Simulation summary

compound; system; method; remark; initial-state oxygen 1s core-electron binding energy minus its mean value in the film without defects [eV]; O 1s BE shift (initial state only, same atom, defective minus pristine) [eV]
InGaZnO4 (amorphous, low density, 5.24 g/cm³); "O atom (bonded to 2 In and 1 Zn; 2.69 Å from the defect) at interstitial H (charge -1; as H on metal; nearest metals In at 1.8 Å, Zn at 2.0 Å, Zn at 2.4 Å, Zn at 2.5 Å and In at 3.2 Å)"; r2SCAN meta-GGA; "not checked against measurements; a learned potential made the glass; usually not the lowest form at this charge; without the cell's charged background, about 0.2 eV higher per unit of positive charge; with the core hole its sign may differ"; -0.40; -0.21
a-InGaZnO (In:Ga:Zn = 3:1:2); "O atom (bonded to 2 In and 1 Zn; 3.15 Å from the defect) at an O vacancy (charge +2; the missing O was bonded to 1 In, 1 Ga and 2 Zn; nearest metals Zn at 2.3 Å, In at 2.7 Å, Zn at 2.7 Å, Ga at 2.9 Å and Ga at 3.3 Å)"; r2SCAN meta-GGA; "not checked against measurements; a learned potential made the glass; without the cell's charged background, about 0.2 eV higher per unit of positive charge; with the core hole its sign may differ"; -0.54; 0.18